Calculated properties

crystal  system  theory  remark  binding energy before reaction (negative if bound) [eV]  reaction energy relative to the separated reactants [eV]
Si(111) with H termination away from the reaction site  reaction SiH4(g) → SiH3* + H* (dissociative adsorption) at two neighbouring top atoms (bare Si and bare Si), surface cell area 1.15 nm²  rev-vdW-DF2//r2SCAN+rVV10  not checked against measurements  -0.24  -2.51